Computed values

Formula & Space group & Case & Theory & Remark & Result \\
\hline
tetragonal CoPtNi$_3$Al$_3$ & P4mm & (110) surface plane, 10.0-Å-thick slab & DFT-LDA & doubtful: it includes the strain energy of another functional's geometry & specific surface energy 2.32 J/m² \\
tetragonal TiNb$_4$Mo$_5$ & P4/mmm & - & r2SCAN meta-GGA & - & formation energy -0.10 eV per atom \\